DFT results

With r²SCAN, we obtain for the barium lanthanum bismuth oxide BaLaBiO4 (space group Imma) an average partial charge on barium by Bader partitioning of 1.55 e, an average partial charge on lanthanum by Bader partitioning of 2.09 e, an average partial charge on bismuth by Bader partitioning of 1.84 e and an average partial charge on oxygen by Bader partitioning of -1.37 e.
With r²SCAN, we obtain for Ba3PoO6 (space group P21/c) an average partial charge on barium by Bader partitioning of 1.59 e, an average partial charge on polonium by Bader partitioning of 2.96 e and an average partial charge on oxygen by Bader partitioning of -1.29 e.